First-principles data

HfOs (No. 166), neutral antisite Hf on the Os sublattice (Hf_Os), under +2% of biaxial strain in the (111) plane, 32-atom cell, Hf-rich by PET-OMat-S (machine-learned potential) => energy of formation 0.89 eV